Simulation summary

r2SCAN run on hafnium (Hf) (#194), Ag replacing Hf at the I_2 fault, (0001) plane, finished: distance from Ag to its nearest atom (on the site nearest the fault plane) = 3.143 Å, distance from Ag to its nearest atom (far from the fault) = 3.109 Å, relaxation volume (far from the fault) = -5.6 Å³
r2SCAN run on interstitial Ag in amorphous La2Si2O7, in the +2 charge state, mean over the most stable site of each cell (remark: this method missed its lab check; a learned potential made the glass) finished: distance from Ag to its nearest atom = 2.05 Å